DFT results

| formula | space group | system | theory | remark | result |
|---|---|---|---|---|---|
| cubic Nb₃Bi | Pm3̄n, No. 223 | - | SevenNet-0 (machine-learned potential) | - | atomic volume 20 Å^3/atom |
| TiPdGe | P-62m | Sb substituting for Ge (next to 6 Pd and 3 Ti), 1 in 9 | MS2 | doubtful: it includes the strain energy of another functional's geometry | substitutional energy 0.5 eV |
| orthorhombic Cu₂GeTe₃ (copper germanium telluride) | Imm2, No. 44 | - | SevenNet-0 (machine-learned potential) | - | atomic volume 28 Å^3/atom |
| cubic PdCd₃ | Pm3̄m, No. 221 | platinum substitutional on palladium (Pt_Pd), 1 in 8 | DFT-PBEsol | - | cell length a 4.159 Å; average distance from the dopant site to its 12 nearest neighbors 2.940 Å; volumetric strain based on volume per atom -0.024 % |
| Sc2InAl2N5 | R3m | Pb substituting for In, 1 in 4 | DFT-PBEsol | - | theoretical maximum bandgap in the neighbourhood of the Fermi energy 0.465 eV; theoretical E_LUMO − E_HOMO 0.000 eV |
| triclinic W₂SSe₃ | P1̄, No. 2 | neutral selenium-site vacancy (V_Se) (site 3 of 3), 24-atom cell, from the pure elements | DFT (LDA) | doubtful: it includes the strain energy of another functional's geometry | E_f 3.2 eV |
| MoSeS | P-3m1 | sheet, 2 layers | HSE06@PBE | - | electron affinity χ 4.2 eV |
| MgCdSe2 | R3m | (11-20) surface, 4.3 Å film | revPBE+D3(BJ) | - | ionisation energy 6.0 eV |
| rutile GeO2 | P42/mnm | (101) surface, 7.3 Å film | MACE-MPA-0+D3(BJ) (machine-learned potential) | - | surface energy γ 1.8 J/m² |
| rhombohedral MgCdTe₂ | R3m, No. 160 | under -2% of biaxial strain in the (0001) plane ({111} on the underlying cubic axes) | DFT-PBEsol | - | cell length a 4.487 Å; cell parameter along the c axis 22.73 Å |
| trigonal Ga₃PAsSb | P3m1, No. 156 | (112̄0) slab, 8.1 Å film | DFT-PBE | - | ionisation energy 4.8 eV |
| cubic MgIn₃ | Pm3̄m, No. 221 | (111) slab, 5.4 Å film | DFT-PBE | - | average nearest-neighbour interatomic distance 3.220 Å; slab thickness between the outermost nuclei 2.823 Å; minimum interatomic distance 3.220 Å |
| tetragonal AlScGaN₃ | I4mm, No. 107 | (110) slab, 6.5 Å film | vdW-DF | doubtful: it includes the strain energy of another functional's geometry | surface energy γ 0.9 J/m² |
| cubic Si₃As₄ | P4̄3m, No. 215 | sulfur substitutional on arsenic (S_As), 1 in 16 | MACE-MPA-0 (machine-learned potential) | - | substitutional energy -0.2 eV |
| BiIr2NbS8 | Pmn21 | sheet, 1 layer | PBE+D3(BJ) | - | cleavage energy 0.4 J/m² |
| trigonal HfTi₂N₃ | P3̄m1, No. 164 | oxygen substitutional on nitrogen (O_N) (site 1 of 4), 16.7% O | MS2 | - | electronic DOS in a window of about ±0.4 eV centered on the Fermi energy 0.398 states/eV per atom |
| monoclinic Sn₂Pb₂P₂BrCl | P2/m, No. 10 | - | DFT (LDA) | doubtful: it includes the strain energy of another functional's geometry | mixing energy relative to SnPbPBr and SnPbPCl in the P2/m structure -0.030 meV atom⁻¹ |
| rhombohedral Sb₂S₃ (antimony trisulfide) | R3̄m, No. 166 | free-standing 2D crystal, 1 layer | optB88-vdW | - | ionisation energy 6.1 eV |
| tetragonal ZrNbO₄ | P4̄m2, No. 115 | neutral zirconium-site vacancy (V_Zr), 24-atom cell, from the pure elements | DFT-PBEsol | - | E_f 4.7 eV |
| orthorhombic WMo₂ | Fmmm, No. 69 | (001) slab, 20.0 Å film | optB86b-vdW | - | electronic DOS in a window of about ±0.2 eV centered on the Fermi energy 0.729 states/eV per atom |
| Al (aluminum) | - | neutral nitrogen at an interstitial site (Nᵢ), 27-atom cell, from the pure elements | PBE+D3(BJ) | doubtful: it includes the strain energy of another functional's geometry | E_f -1.1 eV |
| BaSnF4 | P4/nmm | Bi substituting for Sn, 1 in 4 | PBE+D3(BJ) | - | substitutional energy 2.3 eV |
| Ni (nickel) | - | (111) slab, 9.9 Å film | DFT (LDA) | - | electronic DOS in a window of about ±0.2 eV centered on the Fermi energy 1.678 states/eV per atom; spin polarisation near the Fermi level -80.60 %; maximum spin magnetic moment on a single atom 0.714 Bohr magnetons |
| monoclinic GaAl₅N₆ | Cm, No. 8 | oxygen substitutional on nitrogen (O_N) (site 2 of 6), 1 in 18 | DFT-PBEsol | doubtful: it includes the strain energy of another functional's geometry | substitutional energy 0.0 eV |